Crystal & Symmetry & Method & μ_Fe [Bohr magnetons] \\
\hline
orthorhombic FeNi₆Pt₅ & Immm, orthorhombic & DFT-r2SCAN & 3.31 \\